{"formula": "amorphous SiO2 with 4.1 OH per nm²", "case": "etch step (*O)3SiF + CH3F(g) → (*O)2SiF2 + *OCH3 (CH3F breaking the Si-O back bond), at the Si that starts bonded to F at 1.58, O at 1.60, O at 1.61 and O at 1.63 Å, whose 1.63 Å bond breaks, 1.45 nm² cell", "xc": "RPBE//r2SCAN+rVV10", "remark": "r2SCAN+rVV10 missed its lab check on barriers; one patch of a glass that a learned potential made; one site of one small amorphous model; the reference surface relaxed to a lower form; the surface is metastable, as it has a lower form", "activation barrier relative to the adsorbed reactants [eV]": 2.64, "transition-state energy relative to the separated reactants [eV]": 2.78, "ΔE‡_rev [eV]": 3.89, "overall energy barrier (largest rise from any state to a later one) [eV]": 2.78}
{"formula": "amorphous InGaZnO4 with a low mass density of 5.24 g cm⁻³", "case": "O atom (bonded to 1 In, 1 Ga and 1 Zn; 3.19 Å from the defect) at an O vacancy holding one H (charge -1; as H on metal; the missing O was bonded to 1 Ga and 2 Zn; nearest metals Zn at 1.3 Å, Zn at 1.6 Å, Ga at 1.7 Å, In at 3.1 Å and Zn at 3.5 Å)", "xc": "r2SCAN", "remark": "such values missed their lab check; a learned potential made the glass; metals trap two of the electrons, and in HSE06 such forms are almost never as stable as charge +1", "¹⁷O quadrupolar coupling constant C_Q [MHz]": 4.88, "ηQ": 0.30}